compound; case; method; remark; result
the reaction Ru(CO)2* → Ru(CO)* + CO* on Ru(10-15); -; r2SCAN+rVV10//rev-vdW-DF2; the same calculation in rev-vdW-DF2 missed its lab check; barrier height from the adsorbed reactant to the transition state 0.03 eV
the reaction MoBr4* → MoBr3* + Br* on Mo(110) precovered with 5.3 I per nm²; 1.12 nm² cell; r2SCAN+rVV10//rev-vdW-DF2; "the same calculation in rev-vdW-DF2 missed its lab check on clean surfaces' barriers; the layer rearranges into a higher form than its reference, and a lower one may exist; the barrier may be too high, as the path starts above the reactants' lowest state; the barrier may be too low, as DFT didn't follow the whole path"; "barrier height from the adsorbed reactant to the transition state 1.52 eV; Ea of the reverse step, with the products adsorbed apart as the reference 2.17 eV"